According to r2SCAN meta-GGA, In in place of Ge at the interface of Al(001) on Ge(001) (1.55×10¹⁴ per cm²) (remark: an idealized interface; this method failed its lab check) has an electron barrier of 0.25 eV and a hole barrier of 0.10 eV.